Simulation summary

Calculations on amorphous SiO2-Y2O3-Al2O3-Ta2O5 (18.5 mol% Y2O3, 11.3 mol% Al2O3 and 7.2 mol% Ta2O5, balance SiO2) with a learned potential yield a mass per unit volume of 3.810 g/cc, a number density of 72.48 atoms/nm³ and a mean coordination of the cations of 4.901. Calculations on amorphous Ga2O3-doped ZnO (23.5 mol% Ga2O3) with r2SCAN+rVV10 (remark: a learned potential made the glass) yield a density (d) of 5.366 g/cc, an elastic modulus (E) of 94.1 GPa, an average cation coordination of 4.25, a bond length averaged over all bonds of 1.943 Å and a formation energy per atom of -1.74 eV per atom. Calculations on amorphous W0.5Ta0.1B0.4 with r2SCAN (remark: a learned potential made the glass) yield a density (d) of 15.40 g/cc, a mean coordination of 11.3, a bond length averaged over all bonds of 2.596 Å and a formation energy per atom of -0.0467 eV per atom. With r2SCAN, we obtain for amorphous Co87B13 (remark: a learned potential made the glass) a density (d) of 8.586 g/cc, a mean coordination of 12.4, a bond length averaged over all bonds of 2.438 Å and a formation energy per atom of 0.0663 eV per atom. Calculations on amorphous Al2O3-Bi2O3-La2O3 (35 mol% Bi2O3 and 14 mol% La2O3, balance Al2O3) with r2SCAN+rVV10 (remark: a learned potential made the glass) yield a density (d) of 5.981 g/cc, an elastic modulus (E) of 83.7 GPa, an average cation coordination of 4.97, a bond length averaged over all bonds of 2.116 Å and a formation energy per atom of -2.64 eV per atom. With r2SCAN+rVV10, we obtain for amorphous Si0.62La0.17Al0.16Y0.05O0.91N0.6 (remark: a learned potential made the glass) a density (d) of 3.786 g/cc, an elastic modulus (E) of 124 GPa, an average cation coordination of 4.72, a bond length averaged over all bonds of 1.992 Å and a formation energy per atom of -2.41 eV per atom. With r2SCAN, we obtain for amorphous Fe76Co14B10 (remark: a learned potential made the glass) a density (d) of 7.664 g/cc, a mean coordination of 12.5, a bond length averaged over all bonds of 2.522 Å and a formation energy per atom of 0.0593 eV per atom. Calculations on amorphous B2O3-GeO2-SiO2-ZnO (25.4 mol% GeO2, 25.4 mol% SiO2 and 8.5 mol% ZnO, balance B2O3) with r2SCAN+rVV10 (remark: a learned potential made the glass) yield a density (d) of 2.450 g/cc, an elastic modulus (E) of 33.2 GPa, an average cation coordination of 3.42, a bond length averaged over all bonds of 1.541 Å and a formation energy per atom of -2.39 eV per atom. With r2SCAN+rVV10, we obtain for amorphous Ta2O5-TiO2-PbO (33.3 mol% Ta2O5 and 17.3 mol% PbO, balance TiO2) (remark: a learned potential made the glass) a density (d) of 6.761 g/cc, an elastic modulus (E) of 89.0 GPa, an average cation coordination of 5.78, a bond length averaged over all bonds of 2.052 Å and a formation energy per atom of -2.99 eV per atom. With r2SCAN+rVV10, we obtain for amorphous Ge6Se94 (remark: a learned potential made the glass) a density (d) of 4.157 g/cc, an elastic modulus (E) of 11.3 GPa, a mean coordination of 2.12, a bond length averaged over all bonds of 2.365 Å and a formation energy per atom of 0.0430 eV per atom. With r2SCAN, we obtain for amorphous Fe0.6Ta0.2P0.2 (remark: a learned potential made the glass) a density (d) of 9.714 g/cc, a mean coordination of 12.1, a bond length averaged over all bonds of 2.639 Å and a formation energy per atom of -0.150 eV per atom. Calculations on amorphous SiO0.2N1.2 with r2SCAN+rVV10 (remark: a learned potential made the glass) yield a density (d) of 3.037 g/cc, an elastic modulus (E) of 250 GPa, an average cation coordination of 4.04, a bond length averaged over all bonds of 1.729 Å and a formation energy per atom of -1.29 eV per atom.